Simulation summary

formula	space group	system	method	remark	result
Si–Ge bond cleavage in SiH(GeH$_{3}$)$_{2}$-GeH$_{3}$ (a cluster model of SiGe) by NH$_{2}$O⁻ in aqueous solution	-	associative pathway, 3 additional explicit waters, etchant concentration 1 mol/L	B3LYP-D4/C-PCM	this method missed its lab check; ωB97M-V's barriers for Ge and SiGe are far above those from measured etch rates	increase in Gibbs energy at 25 °C across the pair of points setting the barrier in ωB97M-V 73.0 kJ/mol
Sb on Si's site near the interface of SiO2 on the polar faces of 4H-SiC	-	1.3 Å into the 4H-SiC from interface 2, the C face, (000-1), of 4H-SiC against SiO2, at a site bonded to 4 C, Fermi level at the VBM of 4H-SiC, against rhombohedral Sb and Si	hybrid DFT (HSE06)	one site in one model; not checked against measurements	ΔE$_{f}$, charge state +1 1.97 eV; ΔE$_{f}$, charge state 0 5.70 eV
clean β-Si$_{3}$N$_{4}$(0001) surface	-	C atom (bonded to 2 H and 2 C; C-C 1.50 to 1.52 Å) of intact adsorbed Ru(EtCp)2, adsorbate coverage of 0.67 per nm²	r2SCAN+rVV10	the surface is metastable, as it has a lower form; partly dissociated, with a bond stretched by over 18%	bond distance R(C–H) 1.09 angstrom; vertical distance above the highest heavy atom of the adsorbate-free surface 4.5 angstrom
amorphous oxide of In and Zn in the atomic ratio 1:5	-	O atom (bonded to 1 In and 3 Zn; 2.67 Å from the defect) at interstitial H (charge -1; as H on metal; nearest metals Zn at 1.6 Å, Zn at 1.7 Å, Zn at 2.4 Å, Zn at 2.5 Å and In at 3.1 Å)	LAK on r2SCAN geometries	such values missed their lab check; a learned potential made the glass; usually not the lowest form at this charge	nuclear quadrupole coupling constant C_Q of ¹⁷O 2.70 MHz
zinc-blende gallium(III) phosphide	F-43m, #216	defect pair of a Cd dopant on a Ga site and a Cd dopant on a Ga site, charge -1, spin 1/2, about C2v symmetry, nucleus: Cd with 4 P at 2.48 to 2.52 Å, part of the defect, 2.52 Å from the atom with the most spin, mean of 2 alike	hybrid DFT (HSE06)	-	net spin within the atom's Voronoi cell 0.038 electrons; N$_{s}$↑ − N$_{s}$↓ in the atom's PAW sphere -0.005 electrons; p-orbital spin population in the atom's PAW sphere 0.019 electrons; N$_{d}$↑ − N$_{d}$↓ in the atom's PAW sphere 0.017 electrons; f-orbital spin population in the atom's PAW sphere 0.001 electrons
one Si atom on free-standing h-BN monolayer with a V$_{4}$ pore (one N plus three neighbours removed) whose 6 rim atoms each bond one H	-	TS geometry for crossing the membrane	r2SCAN+rVV10	within the noise	3rd highest guest frequency from a partial Hessian with the sheet frozen, negative if imaginary -93 cm-1
gas-phase ion-pair formation e⁻ + WCl5(OSiMe3) → WCl5⁻ + OSiMe3⁺ (rearranged) + e⁻	-	-	ωB97M-V//ωB97X-D3(BJ)	not checked against measurements; far from the other functionals	thermodynamic threshold (T = 0 K) 5.73 eV
TiN(111), with a full layer of NH in the places of the next N	-	C atom (in C2H6Ga; bonded to 3 H and Ga; one of 2 alike) of the adsorbed product of the step N-H* + GaMe3 → N-GaMe2* + CH4, coverage 1.08 per nm²	r2SCAN ΔSCF on r2SCAN+rVV10 geometries	not checked against measurements; an idealized termination; the product may have lower forms	initial-state part of the C 1s shift (relative to C bonded to 3 H and Ga in gaseous GaMe3, after adding the adsorbate-free surface's work function) -0.97 eV